formula	system	theory	remark	d_min(N–N) [Å]	smallest distance between nitrogen and aluminum atoms [Å]	smallest distance between nitrogen and nickel atoms [Å]	d_min(Al–Al) [Å]	smallest distance between aluminum and nickel atoms [Å]	d_min(Ni–Ni) [Å]
a-Ni54Al36N10	melt-quenched, begun with parallel moments	DFT (PBEsol)	a learned potential made the glass	2.68	1.80	1.80	2.53	2.24	2.28